DFT results

An H atom (neighbours Zn at 1.65 Å (which has 3 O), In at 1.85 Å (4 O); nearest O at 2.74 and 2.88 Å) at interstitial H (charge -1; as H on metal; nearest metals Zn at 1.7 Å, In at 1.9 Å, Ga at 3.1 Å, Ga at 3.4 Å and Zn at 3.4 Å) in amorphous InGaZnO4 of low density (5.53 g/cm³) was studied in LAK on r2SCAN geometries (remark: such values missed their lab check, which had only other elements; a learned potential made the glass; usually not the lowest form at this charge), where its C_Q (e²qQ/h) of ²H equals 0.081 MHz and its quadrupolar asymmetry equals 0.17.